PET-MAD-S 1.6 (machine-learned potential) predicts that BaSrF₂I₂ (Imma) (remark: doubtful: it relaxed to a cell whose proportions differ from the given one's by over 8%) has a Voigt–Reuss–Hill shear modulus of 15.87 GPa, a Hill Young's modulus E_H of 39.79 GPa, a highest zone-center phonon frequency of the computed cell of 287.5 cm-1, a mixing energy relative to BaFI and SrFI in the P4/nmm structure of 11.80 meV/atom, a Poisson's ratio (Voigt–Reuss–Hill average) of 0.254 and a v_L (polycrystal) of 3.081 km/s.

PET-OMat-S (machine-learned potential) gives Nb₃CN₂ (Amm2) a Voigt–Reuss–Hill shear modulus of 185.1 GPa, a Hill Young's modulus E_H of 459.5 GPa and a Poisson's ratio (Voigt–Reuss–Hill average) of 0.241.

PET-OMat-S (machine-learned potential) predicts that MnCoAlIn (Imma) has a Voigt–Reuss–Hill shear modulus of 46.81 GPa, a Hill Young's modulus E_H of 122.8 GPa, a highest zone-center phonon frequency of the computed cell of 317.5 cm-1, a mixing energy relative to MnCoAl₂ and MnCoIn₂ in the P4/mmm structure of 107.3 meV/atom, a Poisson's ratio (Voigt–Reuss–Hill average) of 0.312 and a v_L (polycrystal) of 4.821 km/s.

MEAM (force field) predicts that LiMg7 (Im-3m) has a Voigt–Reuss–Hill shear modulus of 17.70 GPa, a Hill Young's modulus E_H of 45.23 GPa, a second-order elastic constant C11 of 43.79 GPa, a second-order elastic constant C12 of 29.01 GPa, a second-order elastic constant C44 of 31.34 GPa and a highest zone-center phonon frequency of the computed cell of 272.1 cm-1.

GGA-PBEsol predicts that Al₂PN (P4̄m2) has a Voigt–Reuss–Hill shear modulus of 59.65 GPa, a Hill Young's modulus E_H of 154.3 GPa, a mixing energy relative to AlN and AlP in the F4̄3m structure of 276.1 meV/atom, a Poisson's ratio (Voigt–Reuss–Hill average) of 0.294, a v_L (polycrystal) of 8.564 km/s and a v_t (polycrystal) of 4.630 km/s.

Stillinger-Weber (force field) predicts that CdHgTe2 (P-4m2) has a Voigt–Reuss–Hill shear modulus of 17.07 GPa, a Hill Young's modulus E_H of 45.15 GPa, a mixing energy relative to HgTe and CdTe in the F4̄3m structure of 0.02 meV/atom, a Poisson's ratio (Voigt–Reuss–Hill average) of 0.323, a v_L (polycrystal) of 3.059 km/s and a v_t (polycrystal) of 1.565 km/s.

PET-MAD-S 1.6 (machine-learned potential) predicts that AlGa3F12 (Im-3m) has a Voigt–Reuss–Hill shear modulus of 65.75 GPa, a Hill Young's modulus E_H of 168.5 GPa, a highest zone-center phonon frequency of the computed cell of 698.4 cm-1, a Poisson's ratio (Voigt–Reuss–Hill average) of 0.281, a v_L (polycrystal) of 7.597 km/s and a v_t (polycrystal) of 4.191 km/s.

GFN1-xTB (tight binding) gives AlGa₃SbAs₃ (R3m) a Voigt–Reuss–Hill shear modulus of 23.78 GPa, a Hill Young's modulus E_H of 62.80 GPa, a highest zone-center phonon frequency of the computed cell of 319.8 cm-1, a mixing energy relative to Al₄SbAs₃ and Ga₄SbAs₃ in the P4̄3m structure of -22.80 meV/atom, a Poisson's ratio (Voigt–Reuss–Hill average) of 0.321 and a Vickers hardness (empirical model) of 3.590 GPa.